{"formula": "SiSe", "sg": "P63mc", "xc": "r2SCAN", "remark": "doubtful: it includes the strain energy of another functional's geometry", "structural energy difference relative to the Cmc21 form [meV atom⁻¹]": 644.6}